Simulation summary

Task: estimate the r²SCAN result for Ti2Rh6B (Fm-3m).
Answer: plasma frequency ωp 4.6 eV, root-mean-square Fermi velocity 0.45 ×10⁶ m/s, ω_log 19 meV, Allen–Dynes root-mean-square phonon frequency ω2 23 meV, product λ⟨ω²⟩ of electron-phonon coupling strength and mean-square phonon energy 160 meV² and λ-weighted median phonon energy 19 meV

Q: What does r²SCAN + spin-orbit coupling give for n-type conduction in carlfriesite (CaTe₃O₈)?
A: The Seebeck coefficient at 600 K and a carrier concentration of 1e+18 cm⁻³ is -625 μV K⁻¹, the Seebeck coefficient at 600 K and a carrier concentration of 1e+19 cm⁻³ is -430 μV K⁻¹, the Seebeck coefficient at 600 K and a carrier concentration of 1e+20 cm⁻³ is -257 μV K⁻¹ and the Seebeck coefficient at 600 K and a carrier concentration of 1e+21 cm⁻³ is -114 μV K⁻¹.

Q: What does r²SCAN give for Th₂B₂C₃ (Pnnm)?
A: The volume per atom is 14 A^3/atom.

Task: estimate the r²SCAN+rVV10 result for Ag3CuIn4Te8 (P-4).
Answer: calculated bandgap energy 0.5 eV

Task: estimate the r²SCAN result for Ge(SeO₃)₂ (P2₁/c).
Answer: highest infrared-active longitudinal optical mode frequency 850 cm⁻¹

Task: estimate the r²SCAN result for pyrite-type PtP2 (Pa-3).
Answer: specific heat capacity at room temperature 0.242 J/g·K

Task: estimate the r²SCAN + spin-orbit coupling result for CuInS₂ (R3m) (remark: The undoped crystal's own electrons and holes change the coefficient by 10 μV/K or more up to 10²⁰ per cm³ at 300 K, up to 10²⁰ at 600 K and up to 10²¹ at 900 K, and the second set's often at heavier doping and lower temperature too. Those values, of which some even have their sign reversed, hang on the overlap, and on giving electrons and holes the same relaxation time. r2SCAN can close a real gap. HSE06 gives these bands a gap of 0.02 eV).
Answer: intrinsic Seebeck coefficient along the a axis at room temperature -7 μV K⁻¹, intrinsic Seebeck coefficient along the a axis at 600 K 12 μV K⁻¹, intrinsic Seebeck coefficient along the a axis at 900 K 18 μV K⁻¹, intrinsic Scc(300 K) -130 μV K⁻¹, intrinsic Scc(600 K) -126 μV K⁻¹ and intrinsic Scc(900 K) -121 μV K⁻¹

Q: What does HSE06 + spin-orbit coupling give for hole carriers in AgTaTeO₆ (P3̄1c)?
A: The maximum PF/τ at room temperature is 17 ×10¹⁰ W/(m K² s), the maximum PF/τ at 600 K is 27 ×10¹⁰ W/(m K² s) and the maximum PF/τ at 900 K is 29 ×10¹⁰ W/(m K² s).

Q: What does r²SCAN+U give for LiCrW₂O₈ (C2/c)?
A: The mean on-site interatomic force constant (IFC) for Li is 36 N/m, the mean on-site interatomic force constant (IFC) for Cr is 333 N/m, the mean on-site interatomic force constant (IFC) for W is 744 N/m and the mean on-site interatomic force constant (IFC) for O is 271 N/m.

Q: What does r²SCAN + spin-orbit coupling give for hole carriers in BaHfN₂ (P4/nmm)?
A: The Seebeck coefficient at room temperature and a carrier concentration of 1e+18 cm⁻³ is 540 μV K⁻¹, the Seebeck coefficient at room temperature and a carrier concentration of 1e+19 cm⁻³ is 349 μV K⁻¹, the Seebeck coefficient at room temperature and a carrier concentration of 1e+20 cm⁻³ is 198 μV K⁻¹ and the Seebeck coefficient at room temperature and a carrier concentration of 1e+21 cm⁻³ is 84 μV K⁻¹.

Task: estimate the r²SCAN+rVV10 result for ZrSnSeS₃ (Pmn2₁) (at T = 300 K).
Answer: frequency ω at which the normalized cumulative κL reaches 50% 39 cm⁻¹ and frequency ω at which the normalized cumulative κL reaches 90% 95 cm⁻¹

Task: estimate the HSE06 + spin-orbit coupling result for hole carriers in Ag₂HgGeTeS₃ (Cm).
Answer: Seebeck coefficient at 900 K and a carrier concentration of 1e+18 cm⁻³ 301 μV K⁻¹, Seebeck coefficient at 900 K and a carrier concentration of 1e+19 cm⁻³ 503 μV K⁻¹, Seebeck coefficient at 900 K and a carrier concentration of 1e+20 cm⁻³ 313 μV K⁻¹ and Seebeck coefficient at 900 K and a carrier concentration of 1e+21 cm⁻³ 124 μV K⁻¹

Q: What does r²SCAN give for BaLa₂O₄ (Fd3̄m)?
A: The high-frequency dielectric constant ε∞ is 3.71, the ε_ion is 14.6, the refr. index is 1.93, the n_max − n_min is 0.000, the sub-bandgap reflectance is 0.100 and the electronic polarisability is 16.4 Å³ per formula unit.

Task: estimate the r²SCAN result for SrAl₂SiO₃N₂ (P2₁2₁2₁) (at T = 300 K).
Answer: frequency ω at which the normalized cumulative κL of 100 nm grains reaches 50% 120 cm⁻¹ and frequency ω at which the normalized cumulative κL of 100 nm grains reaches 90% 519 cm⁻¹

Q: What does r²SCAN+U give for Mg₃VO₄ (Cmmm)?
A: The phonon free energy Fph(50 K) is 72 meV atom⁻¹, the phonon free energy Fph(100 K) is 71 meV atom⁻¹, the phonon free energy Fph(200 K) is 67 meV atom⁻¹, the phonon free energy Fph(298 K) is 55 meV atom⁻¹, the phonon free energy Fph(600 K) is -15 meV atom⁻¹ and the phonon free energy Fph(1000 K) is -163 meV atom⁻¹.

Task: estimate the PBEsol + spin-orbit coupling result for Ba₂PtIrN₂ (Pmmm).
Answer: resistivity ρa at room temperature 3.9 μΩ cm, ρ (I ∥ b) at room temperature 4.2 μΩ cm and resistivity parallel to c at room temperature 84 μΩ cm

Q: What does r²SCAN + spin-orbit coupling give for hole carriers in GeAsS (Pnna)?
A: The Seebeck coefficient at 900 K and a carrier concentration of 1e+18 cm⁻³ is 780 μV K⁻¹, the Seebeck coefficient at 900 K and a carrier concentration of 1e+19 cm⁻³ is 582 μV K⁻¹, the Seebeck coefficient at 900 K and a carrier concentration of 1e+20 cm⁻³ is 384 μV K⁻¹ and the Seebeck coefficient at 900 K and a carrier concentration of 1e+21 cm⁻³ is 189 μV K⁻¹.

Q: What does r²SCAN+rVV10 give for Ni₂PtS₆ (C2/m) (at T = 600 K)?
A: The 3rd-order/2nd-order force ratio in percent for thermal displacements with classical statistics is 22, the percentage contribution of four-phonon processes to the scattering of heat-carrying phonons is 10 and the coherence contribution to lattice thermal conductivity in percent is 0.00.

Task: estimate the HSE06 result for dravite tourmaline NaMg₃Al₆Si₆O₁₈(BO₃)₃(OH)₄.
Answer: high-frequency dielectric constant ε∞ 2.59, refr. index 1.61, n_max − n_min 0.022, sub-bandgap reflectance 0.054 and electronic polarisability 43.7 Å³ per formula unit
Experimentally, it has a refractive index of 1.65 (dravite, at 589 nm, single value) and a size of the birefringence of 0.018 (dravite, single crystal, at 589 nm, brown natural gem tourmaline).

Q: What does r²SCAN + spin-orbit coupling give for hole carriers in Cu₂HgSiTeS₃ (Cm) (remark: The undoped crystal's own electrons and holes change the coefficient by 10 μV/K or more up to 10¹⁸ per cm³ at 600 K and up to 10¹⁹ at 900 K, and the second set's often at heavier doping and lower temperature too. Those values, of which some even have their sign reversed, hang on the gap, and on giving electrons and holes the same relaxation time. r2SCAN usually makes a gap too narrow. HSE06 gives these bands a gap of 1.21 eV)?
A: The Seebeck coefficient at 600 K and a carrier concentration of 1e+18 cm⁻³ is 282 μV K⁻¹, the Seebeck coefficient at 600 K and a carrier concentration of 1e+19 cm⁻³ is 496 μV K⁻¹, the Seebeck coefficient at 600 K and a carrier concentration of 1e+20 cm⁻³ is 308 μV K⁻¹ and the Seebeck coefficient at 600 K and a carrier concentration of 1e+21 cm⁻³ is 134 μV K⁻¹.

Task: estimate the r²SCAN+rVV10 result for AuAsO₂ (C2).
Answer: phonon free energy Fph(50 K) 59 meV atom⁻¹, phonon free energy Fph(100 K) 55 meV atom⁻¹, phonon free energy Fph(200 K) 39 meV atom⁻¹, phonon free energy Fph(298 K) 15 meV atom⁻¹, phonon free energy Fph(600 K) -97 meV atom⁻¹ and phonon free energy Fph(1000 K) -300 meV atom⁻¹

Task: estimate the r²SCAN result for SnSi₂As₄ (P4̄2m) (at T = 600 K).
Answer: κL along a 6.5 W m-1 K-1, b-direction phonon thermal conductivity kph 6.5 W m-1 K-1 and c-axis phonon thermal conductivity kph 4.0 W m-1 K-1

Q: What does PBEsol + spin-orbit coupling give for MoIr₃ (P6₃/mmc)?
A: The superconducting pairing gap is 0.028 meV, the London magnetic penetration depth is 45 nm, the coherence length is 2700 nm, the γ (with electron-phonon mass enhancement) is 7.5 mJ/(K² mol of formula units), the total DOS at the Fermi level (both spins) is 0.58 per eV per atom and the plasma frequency ωp is 5.1 eV.

Task: estimate the r²SCAN+rVV10 and r²SCAN result for Cs₂Te₂ (Pbam).
Answer: frequency of the strongest IR mode 78 cm⁻¹, absolute infrared intensity of the most intense band 54.8 km/mol, sum of IR intensities 153 km/mol and highest infrared-active longitudinal optical mode frequency 99 cm⁻¹